DFT results

HSE06 hybrid DFT gives a (010) film of Ba3Cu2O5 (about 8 Å thick (on the ordered crystal's own axes), with Ca for the outermost Ba) a largest spin moment on one atom of 0.414 μB. DFT (PBEsol) gives the (001) surface of Rb3Mn2Br7 (I4/mmm) (13.6 Å film) (remark: not the ground state) a largest spin moment on one atom of 4.458 μB. HISS gives the (100) surface of CrCu8 (I4/mmm) (7.6 Å film) (remark: doubtful: the result may have an error that comes from the set-up or the analysis) a largest spin moment on one atom of 3.929 μB. DFT (PBEsol) predicts that a neutral Cu antisite on the In site in ScCu2InO4 (R-3m) (cell size N_atoms = 32) has a largest spin moment on one atom of 0.730 μB. DFT-LDA predicts that MgScCrS4 (Imma) has a largest spin moment on one atom of 2.843 μB. DFT-LDA predicts that a neutral Cd-site vacancy (next to 4 S) in ordered CdS0.8Se0.2 (I-4) (cell size N_atoms = 30) has a largest spin moment on one atom of 0.000 μB. HSE06+D3(BJ) predicts that PVS4 (C2/m) has a largest spin moment on one atom of 1.753 μB. HSE06 hybrid DFT gives a sheet of MoTlOCl4 (C2) (number of layers: 1) a largest spin moment on one atom of 0.869 μB. r2SCAN meta-GGA gives MgGd3AlS7 (P6_3) a largest spin moment on one atom of 7.004 μB. EV93 predicts that a neutral F-site vacancy in Fr3IrF6 (Fm-3m) (cell size N_atoms = 30) (remark: doubtful: differences from other cells or methods may come from unequal k-meshes, smearings or other settings) has a largest spin moment on one atom of 0.705 μB. HSE06 hybrid DFT predicts that a (100) slab of NiGaO3 (R-3) (thickness t = 8.2 Å) has a largest spin moment on one atom of 0.987 μB. r2SCAN meta-GGA gives fluorite americium dioxide a largest spin moment on one atom of 4.874 μB. LDA+U+SOC gives the (11-20) surface of KErTe2 (R-3m) (4.4 Å film) a largest spin moment on one atom of 2.804 μB and a largest orbital moment on one atom, in size of 4.719 μB. r2SCAN meta-GGA gives substitutional Rh on the Ge site in tetragonal germanium dioxide (1/8 substitution) (remark: doubtful: differences from other cells or methods may come from unequal k-meshes, smearings or other settings) a largest spin moment on one atom of 0.555 μB. HSE06 hybrid DFT predicts that CoRe2O8 (P-3) has a largest spin moment on one atom of 2.720 μB. DFT (PBEsol) predicts that a neutral Ca-site vacancy in monazite-type calcium selenate (cell size N_atoms = 24) has a largest spin moment on one atom of 0.470 μB. r²SCAN+D3(BJ) predicts that a (11-20) slab of KLiRhF6 (P312) (thickness t = 7.8 Å) has a largest spin moment on one atom of 0.611 μB. DFT (PBEsol) gives a neutral Os-site vacancy in Rb2OsO2F4 (C2/m) (cell size N_atoms = 36) a largest spin moment on one atom of 0.306 μB. r²SCAN0 gives a neutral native C interstitial in CuN3C3H4Cl (P-1) (cell size N_atoms = 24) (remark: doubtful: differences from other cells or methods may come from unequal k-meshes, smearings or other settings) a largest spin moment on one atom of 0.856 μB. HISS predicts that manganese hexafluorotitanate (MnTiF6) (Fm-3m) has a largest spin moment on one atom of 4.493 μB. HSE06 hybrid DFT gives a (001) slab of perovskite YRuO3 (thickness t = 7.7 Å) a largest spin moment on one atom of 1.829 μB. HSE06 hybrid DFT predicts that the (110) surface of PdCrO4 (I41md) (8.9 Å film) has a largest spin moment on one atom of 1.850 μB. revM06 predicts that a neutral Ir-site vacancy (site 1 of 3) in K3Ir2O6 (R-3) (cell size N_atoms = 44) (remark: doubtful: differences from other cells or methods may come from unequal k-meshes, smearings or other settings) has a largest spin moment on one atom of 1.318 μB. r²SCAN+D3(BJ)-ATM predicts that Lu2Ga2B4O11N (P1) has a largest spin moment on one atom of 0.505 μB.